DFT results

According to r2SCAN, Sc4Zr5 (space group I4/mmm) has an absorption cross section per particle volume (C$_{abs}$/V) for a small sphere immersed in water, 400 to 700 nm of 18 μm²/μm³ and an absorption cross section per particle volume (C$_{abs}$/V) for a small sphere immersed in water, 700 to 1350 nm of 5.2 μm²/μm³.